Simulation summary

At the r2SCAN level, a-Co-Fe-B-Nb (35 at.% Fe, 14 at.% B and 12 at.% Nb, balance Co) (remark: a learned potential made the glass) shows a volumetric mass density of 8.067 g/cm³, a mean coordination number of 12.2, an average bond distance of 2.531 angstrom and an energy of formation from the elements of 0.0304 eV per atom.